formula  method  remark  result
crystalline IrRu gate electrode on amorphous HfSiO4  r²SCAN with HSE06 band edges  a learned potential made the glass; doubtful  barrier height Φ_Bp 3.706 eV
crystalline Ta3ScN4 gate electrode on amorphous Al2O3, with 7 interfacial O atoms per nm²  r²SCAN with HSE06 band edges  a learned potential made the glass; doubtful  barrier height Φ_Bp 3.173 eV
monolayer Bi2Se3 supported on Ru(11-20)  r²SCAN+rVV10 with HSE06 band edges  the sheet didn't stay whole; this method failed a lab check: a barrier's change between two contacts, against spectra  barrier height Φ_Bp 1.413 eV
Bi3Tc on amorphous Al2O3  r²SCAN with HSE06 band edges  a learned potential made the glass; doubtful  barrier height Φ_Bp 4.095 eV
amorphous Ga0.9La0.1O1.29N0.14 on 4H-SiC  r²SCAN with hybrid band edges  a learned potential made the glass  hole injection barrier 2.155 eV
largely disordered Pd3Ba on amorphous HfO2 with 4.5 O/nm² between them  r²SCAN with HSE06 band edges  a learned potential made the glass; doubtful  barrier height Φ_Bp 3.249 eV
crystalline MoC gate electrode on amorphous Al2O3, with 2 interfacial O atoms per nm²  r²SCAN with HSE06 band edges  a learned potential made the glass; doubtful  barrier height Φ_Bp 3.913 eV
crystalline Pt gate electrode on amorphous HfO2, with 7 interfacial O atoms per nm²  r²SCAN with HSE06 band edges  a learned potential made the glass; doubtful  barrier height Φ_Bp 1.503 eV